Simulation summary

Calculations on a neutral Cl vacancy in a sheet of cobalt aluminum chloride CoAlCl<sub>6</sub> (32-atom host supercell) with HSE (remark: doubtful: the cells may be in different spin or electronic states, so their differences needn't come from the stated change) yield an IP of 7.5 eV.
Calculations on the tantalum niobium gallium nitride Ta<sub>2</sub>NbGaN (Cmc2<sub>1</sub>) with r²SCAN yield a mean interatomic distance between niobium and its 2 nearest neighbouring atoms of 2.234 Å.
With HSE06@PBE, we obtain for a sheet of BiSb3SeTe5 (remark: doubtful) a conduction band minimum below the vacuum level of 4.0 eV.
With HSE12, we obtain for BaSO<sub>4</sub>(0 0 1) surface (Pnma) (thickness t = 3.6 Å) an IP of 7.9 eV.
Calculations on a neutral S vacancy (site 2 of 3) in Ga<sub>7</sub>AlSe<sub>5</sub>S<sub>3</sub> (P3m1) (48-atom host supercell) with r2SCAN+D3(BJ) yield an average nearest-neighbor outward relaxation at the defect site of -0.250 Å and a maximum displacement of a host atom from its unrelaxed position of 0.250 Å.
With SevenNet-0 (machine-learned potential), we obtain for an O dopant on a N site in ordered Hf<sub>0.5</sub>Ti<sub>0.5</sub>N (R-3m) (1 of 14 replaced) a substitutional energy of -1.3 eV.
With rev-vdW-DF2, we obtain for an isolated sheet of PdP<sub>2</sub>S<sub>6</sub> (C2) (1-layer slab) a conduction band minimum below the vacuum level of 5.5 eV.
Calculations on Mg2BeCd3Te6 (P3m1) with HSE yield an E<sub>f</sub> of -0.7 eV per atom.